Computed values

According to r2SCAN molecular dynamics, the recoil ejection of Cl from the surface of initially bare cubic TaN(100), then modified (added Cl: 2.6 per nm²) (outermost Cl atom with 1 Cl-Ta bond to the surface, 4.657 eV recoil along the outward surface normal, 0.77 nm² cell, 0 K, single trajectory) (remark: the fragment may still share charge with the slab where its flight was stopped) has a sphere-integrated magnetic moment on the Cl after 10.4 fs of 0.00 μB, a sphere-integrated magnetic moment on the Cl after 22.91 fs of 0.00 μB, a sphere-integrated magnetic moment on the Cl after 37.71 fs of 0.00 μB, a sphere-integrated magnetic moment on the Cl after 51.62 fs of 0.12 μB and a sphere-integrated magnetic moment on the Cl after 71.27 fs of 0.00 μB.